Computed values

Mo(110), with half a layer of O in threefold hollows (2×1), band of the scissor of NH2 bonded to Mo and N (one mode per cell) at the reacting site after the step N2H4 → NHNH2* + H* (N2H4 dissociates at a bond to H), 1.1 nm² cell; rev-vdW-DF2 (remark: not checked against measurements; the product may have lower forms); infrared band strength per cell for out-of-plane polarisation 17 km/mol
elementary step MoO₂Cl₂* → MoO₂Cl* + Cl* on the Si termination of Mo₃Si(110) at 14.8 nm⁻² H precoverage, A = 1.35 nm²; harmonic transition-state theory on rev-vdW-DF2 (remark: this method missed its lab check on clean surfaces' barriers; the layer rearranges into a higher form than its reference, and a lower one may exist; an adsorbed state may be short-lived; may be too fast, as any rise to the separated fragments isn't counted); log10 of the rate constant of the forward reaction in s⁻¹ at 200 °C 7.5; log10 of the rate constant of the forward reaction in s⁻¹ at 300 °C 8.4; log10 of the rate constant of the forward reaction in s⁻¹ at 400 °C 9.1
(101) surface of α-cristobalite SiO₂ with 4.9 Q³ silanols per nm², reaction Ta-O-H* + AlMe3 → Ta-O-AlMe2* + CH4 (next cycle's ligand exchange; following O-H* + TaCl5 → O-TaCl4* + HCl and then O-TaCl4* + H2O → O-TaCl3(OH)* + HCl and then O-TaCl3(OH)* + H2O → O-TaCl2(OH)2* + HCl and then O-TaCl2(OH)2* + H2O → O-TaCl(OH)3* + HCl and then O-TaCl(OH)3* + H2O → O-Ta(OH)4* + HCl; the grafted Ta is bonded to one O and one OH of the surface), simulation cell of area 1.63 nm²; r²SCAN+rVV10 (remark: not checked against measurements); energy of adsorption of the unreacted species (exothermic taken as negative) -1.57 eV; reaction energy after byproduct desorption, relative to the separated reactants -2.73 eV; reaction energy ΔE at the best site sampled, with reactants and products at infinite separation -2.86 eV; E(adsorbed products before desorption) − E(separated reactants) -2.81 eV; ΔE for desorption of the volatile product 0.08 eV
amorphous In-Zn oxide (In:Zn = 1:1), Zn atom (bonded to 4 O; 3.08 Å from the defect) at an O vacancy holding one H (charge +1; as H on metal; the missing O was bonded to 1 In and 3 Zn; nearest metals In at 1.8 Å, Zn at 2.1 Å, Zn at 2.3 Å, Zn at 3.1 Å and Zn at 3.3 Å); LAK on r²SCAN geometries (remark: such values missed their lab check; a learned potential made the glass; includes a lasting rearrangement of the glass); electric quadrupole interaction constant C_Q(⁶⁷Zn) 51.5 MHz
hydroxylated monoclinic ZrO2(001), with 7.5 bridging OH per nm², band of the bend of OH bonded to two Zr (the 3rd highest in wavenumber of 4 such; one mode per cell) at the reacting site after the step O-H* + HfCl4 → O-HfCl3* + HCl, 1.1 nm² cell; PBEsol (remark: not checked against measurements; the product may have lower forms); infrared band strength per cell for out-of-plane polarisation 26 km/mol
(OH + H)/Si(100)-(2×1) (one pair per dimer, all OH on one side of the row), surface Si atom (bonded to 3 Si, and to O of the adsorbate; 1.6 Å below the adsorbate-free surface's top heavy atom) beside reacted Ti(OMe)4 (turned into C4H13O5Ti (with OH from the slab, on Si)), surface coverage 0.85 nm⁻²; r²SCAN on r²SCAN+rVV10 geometries (remark: the surface is metastable, as it has a lower form; other products may be lower); Si Bader charge (ground state) 0.64 e; Bader charge of Si with the core hole (hole charge included) -0.34 e
Ru(0001) with 0.25 ML of O in hcp hollows, (2×2), band of the bend of CH bonded to two C and Ru (the 2nd highest in wavenumber of 5 such; 2 modes per cell) at the reacting site after the step RuCp2 → C10H9Ru* + H* (RuCp2 dissociates at a C-H bond of a ring), simulation cell of 1.0 nm²; r²SCAN+rVV10 (remark: not checked against measurements; the product may have lower forms); infrared band strength per cell for out-of-plane polarisation 0.2 km/mol
Ir(111) surface with a 1/4 ML (2×2) oxygen overlayer in fcc hollow sites, Cl atom (in ClSn; bonded to Sn) of reacted SnCl4 (split into ClSn (on Ir) and 3 × Cl (on Ir)), surface coverage 0.98 nm⁻²; RPBE ΔSCF on r²SCAN+rVV10 geometries (remark: not checked against measurements; other products may be lower); BE(Cl 2p3/2) + Φ(adsorbate-free surface) − BE(Cl 2p3/2, Cl bonded to Sn in SnCl₄ gas) -2.90 eV
transfer of one hydrogen atom from SiH₂Cl₂* to the surface, leaving SiHCl₂*, on NiSi(111) (Ni/Si-terminated, 1.7 preadsorbed CH₂CHCH₂/nm²), A = 1.16 nm²; RPBE//rev-vdW-DF2 (remark: not checked against measurements); energy change of the surface reaction, each species adsorbed on its own -1.15 eV
amorphous Ga-Zn mixed oxide with a molar Ga-to-Zn ratio of 2:1, Ga atom (bonded to 4 O; to 5 O without the defect; 2.47 Å from the defect) at an O vacancy holding one H (charge +1; as H on metal; the missing O was bonded to 2 Ga and 1 Zn; nearest metals Zn at 1.9 Å, Ga at 2.0 Å, Ga at 2.5 Å, Ga at 3.1 Å and Ga at 3.2 Å); r²SCAN (remark: such values missed their lab check; a learned potential made the glass); gallium-71 quadrupolar coupling C_Q 6.6 MHz; EFG asymmetry parameter η 0.45
gaseous Ni(OH)(dmap), name: (1-dimethylamino-2-propoxo)(hydroxo)nickel; binary-encounter-Bethe (BEB) theory on G0W0 levels//ωB97X-D3(BJ) (remark: not checked against measurements); electron-impact total ionization cross section (TICS) at 70 eV 23.1 Å²; electron-impact total ionization cross section (TICS) at 100 eV 23.4 Å²; electron-impact total ionization cross section (TICS) at 200 eV 19.9 Å²; electron-impact total ionization cross section (TICS) at 500 eV 12.4 Å²; electron-impact total ionization cross section (TICS) at 1000 eV 7.77 Å²
gas-phase protolysis MoO2(acac)2 + N2H4 → MoO2(NH2NH)(acac) + Hacac, Hacac: acetylacetone (enol), acac: acetylacetonate; transition-state theory with Eckart tunneling on PBE0-D3(BJ)//ωB97X-D3(BJ) (remark: the same calculation in ωB97M-V missed its lab check on rates); log10 rate constant (cm3 molecule-1 s-1, 100 °C, high-P limit) -16.5; log10 rate constant (cm3 molecule-1 s-1, 200 °C, high-P limit) -16.1; log10 rate constant (cm3 molecule-1 s-1, 300 °C, high-P limit) -15.9; log10 rate constant (cm3 molecule-1 s-1, 400 °C, high-P limit) -15.6
nickel replacing one host atom in the outermost plane of the titanium (0001) surface; r²SCAN+rVV10 on rescaled rev-vdW-DF2 geometries (remark: the same calculation in rev-vdW-DF2 missed its lab check on pure metals; magnetic, but relaxed without spin); substitution energy E_sub (Ni from FM bulk Ni, Ti to bulk Ti) -0.58 eV; E_seg (vs. equivalent site 4.5 Å deep, negative when this site is preferred) -0.54 eV
pristine Rh(111), ordered monolayer of the phosphonic acid C8H19O3P (R-PO(OH)2 → RPO3H* + ½ H2, R = octyl), molecules packed at 3.22 per nm², 1 to a cell; rev-vdW-DF2 (remark: this kind of calculation missed its lab check; such tilts were far too large); polar angle of the tail axis measured from the substrate normal 54 °
orthorhombic YCoGe₂ (Cmcm); r²SCAN with spin–orbit coupling + Boltzmann transport (remark: the same calculation in r2SCAN missed its lab check); ρ_ph along the a axis at 295 K 17.6 μΩ·cm; ρ_b(295 K), phonon-limited 61.4 μΩ·cm; c-axis phonon-limited resistivity at 295 K 14.2 μΩ·cm; direction-averaged phonon-limited resistivity at 295 K 20.9 μΩ·cm
stibnite Sb₂S₃ (Pnma), Ar interstitial (Arᵢ); r²SCAN+rVV10 with HSE06 band edges (remark: the carriers may be the host's own; a lower state may be missing; a charge may not be stable); trap level E_t − E_v (2-/0) 1.57 eV; trap depth E_c − E_t (2-/0) 0.26 eV
amorphous InGaZnO₄ with 6.9 OH groups/nm², N atom (bonded to 2 C and Ga) of intact adsorbed Ga(NMe2)3, surface coverage 0.86 nm⁻²; r²SCAN ΔSCF on r²SCAN+rVV10 geometries (remark: not checked against measurements; one small patch, and a learned potential made the glass; the surface is metastable, as it has a lower form; a bond of the surface opens); core-level N 1s binding-energy shift (relative to N bonded to 2 C and Ga in gaseous Ga(NMe2)3) -0.79 eV; initial-state part of the N 1s shift (relative to N bonded to 2 C and Ga in gaseous Ga(NMe2)3) 0.04 eV; final-state (screening) part of the N 1s shift (relative to N bonded to 2 C and Ga in gaseous Ga(NMe2)3) -0.83 eV
amorphous Ga-Zn mixed oxide with a molar Ga-to-Zn ratio of 1:1, Zn atom (bonded to 4 O; 3.73 Å from the defect) at interstitial H (charge -1; as H on metal; nearest metals Zn at 1.6 Å, Ga at 2.1 Å, Ga at 2.4 Å, Zn at 3.0 Å and Zn at 3.1 Å); r²SCAN (remark: not checked against measurements; a learned potential made the glass; usually not the lowest form at this charge; without the cell's charged background, about 0.2 eV higher per unit of positive charge; with the core hole its sign may differ); Zn 1s XPS binding energy shift (initial-state approximation) referenced to the mean of all Zn sites in the defect-free film 0.27 eV; initial-state zinc 1s core-electron binding energy minus that of the same atom without the defect -0.04 eV
galena (PbS) (Fm-3m), Li on Pb's site, in the growth that favours it most, with chemical potentials relative to the elements of -2.27 eV for Li and -1.34 eV for Pb; r²SCAN+rVV10 with HSE06 band edges (remark: not checked against measurements); formation energy at the VBM for charge state -1 0.32 eV; formation energy with the Fermi level at midgap -0.09 eV
AlF₃, F PKA, α-AlF₃ structure, struck atom bonded to 2 Al, 176-atom cell, T = 0 K, recoil along [0.86 0.14 -1 0.32] (four-index hexagonal axes), 29° off the nearest bond vector, passing 0.9 Å from the Al atom 1.6 Å ahead; r²SCAN molecular dynamics; max. PKA displacement (E_PKA = 11.9 eV) 1.41 Å; max. PKA displacement (E_PKA = 14.3 eV) 1.61 Å; max. PKA displacement (E_PKA = 17.2 eV) 1.93 Å; max. PKA displacement (E_PKA = 20.6 eV) 2.54 Å; max. PKA displacement (E_PKA = 24.8 eV) 3.84 Å; max. PKA displacement (E_PKA = 27.1 eV) 4.20 Å
wurtzite GaN (P63mc), Cd on Ga's site next to Zn on Ga's site, charge -1, spin 1/2, about C1 symmetry, nucleus: N with 3 Ga at 1.92 to 1.93 Å and 1 Zn at 2.02 Å, 3.07 Å from the atom with the most spin; HSE06; isotropic part of the nitrogen-14 hyperfine tensor 11.9 MHz; dipolar hyperfine coupling T of ¹⁴N (A∥ = A_iso + 2T) 5.94 MHz; atomic spin population (Voronoi partitioning) 0.113 electrons; s-orbital spin population in the atom's PAW sphere 0.006 electrons; integrated p spin density inside the atomic PAW sphere 0.081 electrons
gas-phase dissociative electron attachment e⁻ + V(NtBu)I3 → VI3 + NtBu⁻; ωB97M-V//ωB97X-D3(BJ) (remark: not checked against measurements; the double hybrid and the other functionals disagree); reaction threshold energy from thermochemistry at 0 K 3.35 eV
amorphous HfSiO4, reaction Hf-O + H2S → Hf-SH + H-O of one molecule with one Hf-O bond, at one 2.09 Å bond picked for a low transition state, with the attacked Hf bonded to 6 O, and the leaving O to 3 Hf at angles of 97° and 151° to the bond; PBE0-D3(BJ) on r²SCAN+rVV10 geometries (remark: not checked against measurements; a learned potential made the glass; the search is unsure in glasses with a metal); encounter complex energy relative to the infinitely separated molecule and glass -1.10 eV
Fe_5/NH-TiN(111) (full NH layer on the next N sites), lowest-energy structure found, unreacted with the surface; r²SCAN+rVV10 (remark: this method missed its lab check; rests on an intact structure that is metastable against reacting with the surface; its magnetic state differs between methods; an idealized termination); energy gain per atom on clustering of isolated adatoms (positive if clustering is favorable) 0.11 eV; single-atom removal energy, referenced to an isolated adatom on the surface -0.22 eV; energy per atom above the bulk-metal reference 1.90 eV; E_b = (E_slab + n E_atom − E_cluster/slab)/n 2.98 eV; fragmentation energy into adsorbed clusters of 3 and 2 atoms 0.05 eV